{"compound": "Zr3Se4", "space_group": "P63/m", "method": "r2SCAN+rVV10", "DOS at the Fermi level [per eV per atom]": 0.22}
{"compound": "Pt8Ni2Nb", "space_group": "C2/m", "method": "r2SCAN", "DOS at the Fermi level [per eV per atom]": 0.95}
{"compound": "BiPd3Te", "space_group": "P2/m", "method": "r2SCAN", "DOS at the Fermi level [per eV per atom]": 0.58}
{"compound": "Co3Hf2Sc2", "space_group": "R-3m", "method": "r2SCAN", "DOS at the Fermi level [per eV per atom]": 0.46}
{"compound": "Cu3YP2", "space_group": "C2/m", "method": "r2SCAN", "DOS at the Fermi level [per eV per atom]": 0.12}
{"compound": "ScNb3In2C2", "space_group": "P3m1", "method": "r2SCAN", "DOS at the Fermi level [per eV per atom]": 0.24}
{"compound": "ThNiAl4Si2", "space_group": "P4/mmm", "method": "r2SCAN", "DOS at the Fermi level [per eV per atom]": 0.44}
{"compound": "InY", "space_group": "Pnma", "method": "r2SCAN", "DOS at the Fermi level [per eV per atom]": 0.53}
{"compound": "PdMoTi3", "space_group": "Cmcm", "method": "r2SCAN", "DOS at the Fermi level [per eV per atom]": 0.70}
{"compound": "Ru2AgSrO8", "space_group": "C2/m", "method": "r2SCAN", "DOS at the Fermi level [per eV per atom]": 0.45}
{"compound": "Ba3As4P", "space_group": "Pnma", "method": "r2SCAN+rVV10", "DOS at the Fermi level [per eV per atom]": 0.10}
{"compound": "Zn7Nb", "space_group": "Fm-3m", "method": "r2SCAN", "DOS at the Fermi level [per eV per atom]": 0.25}
{"compound": "AlMnSr2O6", "space_group": "Fm-3m", "method": "r2SCAN+U", "DOS at the Fermi level [per eV per atom]": 0.24}
{"compound": "CaCu2ZnSi", "space_group": "Imm2", "method": "r2SCAN", "DOS at the Fermi level [per eV per atom]": 0.37}
{"compound": "Zn3IrCa2Ge4", "space_group": "P-4m2", "method": "r2SCAN", "DOS at the Fermi level [per eV per atom]": 0.37}
{"compound": "HfRh2Ge", "space_group": "I4/mmm", "method": "r2SCAN", "DOS at the Fermi level [per eV per atom]": 0.21}
{"compound": "BiIn4Au3Ba2", "space_group": "P-4m2", "method": "r2SCAN", "DOS at the Fermi level [per eV per atom]": 0.38}
{"compound": "GaIrRhMg", "space_group": "F-43m", "method": "r2SCAN", "DOS at the Fermi level [per eV per atom]": 0.25}
{"compound": "IrNi4La2Ge3", "space_group": "P-4m2", "method": "r2SCAN", "DOS at the Fermi level [per eV per atom]": 0.82}
{"compound": "ScMgNi2", "space_group": "Fm-3m", "method": "r2SCAN", "DOS at the Fermi level [per eV per atom]": 0.71}
{"compound": "Sc4Ge2N", "space_group": "I4/mmm", "method": "r2SCAN", "DOS at the Fermi level [per eV per atom]": 0.70}
{"compound": "BiInZr", "space_group": "P4/nmm", "method": "r2SCAN+rVV10", "DOS at the Fermi level [per eV per atom]": 0.43}
{"compound": "CoYbGe2", "space_group": "Cmcm", "method": "r2SCAN", "DOS at the Fermi level [per eV per atom]": 0.86}
{"compound": "CuPt5Nb", "space_group": "P4/mmm", "method": "r2SCAN", "DOS at the Fermi level [per eV per atom]": 0.88}
{"compound": "TaTi2ScC4", "space_group": "I4/mmm", "method": "r2SCAN", "DOS at the Fermi level [per eV per atom]": 0.13}
{"compound": "ZrScNS", "space_group": "R3m", "method": "r2SCAN", "DOS at the Fermi level [per eV per atom]": 0.15}
{"compound": "Cu10LaCa", "space_group": "Pmmm", "method": "r2SCAN", "DOS at the Fermi level [per eV per atom]": 0.46}
{"compound": "U2AsN2", "space_group": "P-3m1", "method": "r2SCAN", "DOS at the Fermi level [per eV per atom]": 0.42}
{"compound": "Al4Ir2RhCa", "space_group": "R-3m", "method": "r2SCAN", "DOS at the Fermi level [per eV per atom]": 0.13}
{"compound": "La6Ge2TeSe3", "space_group": "C2/m", "method": "r2SCAN+rVV10", "DOS at the Fermi level [per eV per atom]": 0.35}
{"compound": "Sc5Te8", "space_group": "C2/m", "method": "r2SCAN+rVV10", "DOS at the Fermi level [per eV per atom]": 0.28}
{"compound": "Sn4Cu3MgSr2", "space_group": "P-4m2", "method": "r2SCAN", "DOS at the Fermi level [per eV per atom]": 0.37}